Computed values

Compound  Case  Functional  Remark  Result
bare β-Si3N4(10-10)  etch step CH3Cl(g) → CH3 (on 1 N) + Cl (on 1 Si), with the surface's N-Si parted (CH3Cl breaking its C-Cl bond), 1.32 nm² cell  r2SCAN+rVV10  not checked against measurements  adsorption energy before reaction (negative if bound) -1.23 eV; reaction energy (from the separated reactants to the product) -4.27 eV
amorphous SiO2 with 4.1×10¹⁴ OH/cm²  reaction O-H* + SiMe3Cl → O-SiMe3* + HCl (first ligand exchange), periodic surface cell, 1.45 nm²  ωB97M-V//r2SCAN+rVV10 with a CCSD(T) cluster correction  not checked against measurements; one patch of a glass that a learned potential made; the reference surface relaxed to a lower form  adsorption energy before reaction (negative if bound) -0.83 eV; reaction energy (from the separated reactants to the separated products) -0.33 eV; reaction energy (from the separated reactants to the adsorbed products, before desorption) -0.60 eV; desorption energy of the gaseous product 0.27 eV
Si(111), with one H on each top Si atom  etch step (*Si)GeI3 + I2(g) → *SiI + GeI4(g) (I2 breaking the last Ge-Si back bond), 1.15 nm² cell  RPBE//r2SCAN+rVV10  not checked against measurements; crowded by its periodic images  adsorption energy before reaction (negative if bound) 0.14 eV
H-terminated Ge(110) except at the reaction site  reaction GeH3C4H9(g) → GeH2C4H9* + H* (dissociative adsorption) at two bonded surface atoms (bare Ge and bare Ge), periodic surface cell, 1.36 nm²  r2SCAN+rVV10  not checked against measurements  adsorption energy before reaction (negative if bound) -0.60 eV; reaction energy (from the separated reactants to the product) -1.91 eV
clean Si(001)-2×1 with a single Ge atom immediately beneath the site  reaction PH3(g) → PH2* + H* (dissociative adsorption) at the two atoms of one dimer (bare Si and bare Si), periodic surface cell, 2.36 nm²  rev-vdW-DF2//r2SCAN+rVV10  not checked against measurements  adsorption energy before reaction (negative if bound) -1.15 eV; reaction energy (from the separated reactants to the product) -2.15 eV